Calculated properties

LiBr, (001) film, about 14 Å thick, with Cu for the outermost Li by GGA-PBEsol => mean distance to the nearest neighbour 2.572 Å, height between the outermost atoms 11.01 Å, distance from a replaced site to the nearest atom of the rest of the film 2.444 Å
Ru-Mo compound RuMo in #166, (11-20) face, 9.7 Å film by GGA-PBE => mean distance to the nearest neighbour 2.617 Å, distance between the film's outermost nuclei 7.972 Å, shortest distance between two atoms 2.562 Å